Simulation summary

When a Be–Al defect pair (Be(Ga)–Al(Ga)) in beta-gallium sesquioxide (charge 0, spin 1/2, on the Ga site with 4 O at a mean 1.84 Å and the Ga site with 6 O at a mean 2.00 Å, about C1 symmetry, nucleus: Ga with 6 O at 1.94 to 2.09 Å, 4.2 Å from the atom with the most spin) is calculated with DFT-HSE06 (remark: the isotropic part lacks core polarization), the ⁶⁹Ga isotropic hyperfine coupling is -3.18 MHz and the axial hyperfine coupling constant b of ⁶⁹Ga (with A∥ = a + 2b) is 0.23 MHz.
When a Sn–Mn defect pair (Sn(Ga)–Mn(Ga)) in GaN (gallium mononitride) (charge 0, spin 5/2, about C1 symmetry, nucleus: Ga with 4 N at 1.91 to 1.96 Å, 3.19 Å from the atom with the most spin) is calculated with DD-PBE0 on HSE06 geometries (remark: the isotropic part lacks core polarization), the ⁶⁹Ga isotropic hyperfine coupling is 9.30 MHz and the axial hyperfine coupling constant b of ⁶⁹Ga (with A∥ = a + 2b) is 0.63 MHz.
We ran DFT-HSE06 on a Ta-on-Ga substitution (Ta(Ga)) in GaAs (gallium monoarsenide) (charge 0, spin 1, about Td symmetry, nucleus: Ga with 4 As at 2.45 Å, 8.03 Å from the atom with the most spin, mean of 12 alike) (remark: the isotropic part lacks core polarization) and found that its ⁶⁹Ga isotropic hyperfine coupling is 2.89 MHz and its axial hyperfine coupling constant b of ⁶⁹Ga (with A∥ = a + 2b) is 0.12 MHz.